PtCuPS2 in Cmc21; r²SCAN (remark: doubtful: the gap is so narrow that the bands may be crossed or inverted); computed band gap: 0.14 eV
AsF4 in P1; HSE06+D3(BJ); computed band gap: 6.47 eV
Sc3Hf2ZrRu3Ir3 in Imm2, -2.25% biaxial strain in the (010) plane, other dimensions held; HSE06; computed band gap: 0.00 eV
ordered GaTa0.25Nb0.75O4 in C2, -3.6% uniaxial strain along [001], other dimensions held; r²SCAN; computed band gap: 3.74 eV